Simulation summary

At the HSE06 level, La on Ca's site in CaZrSi2O7 [C2] (remark: further charges may be stable) shows a donor level (1+/0) above E$_v$ of 5.81 eV and a donor ionization energy (1+/0) of 0.79 eV.

According to r²SCAN with HSE06 band edges, the $\mathrm{N_{O}}$ defect in Ruddlesden-Popper Sr$_2$SnO$_4$ [No. 139] (multiplicity 4, Wyckoff letter c, fractional position 0, 0.5, 0) (remark: further charges may be stable) has a triple donor level (3+/2+) above E$_v$ of 0.81 eV, a triple donor level (3+/2+) below E$_c$ of 3.70 eV, a transition level (2+/0) above E$_v$ of 1.49 eV, a transition level (2+/0) below E$_c$ of 3.02 eV, an acceptor ionization energy (0/1-) of 2.09 eV and an acceptor level (0/1-) below E$_c$ of 2.42 eV.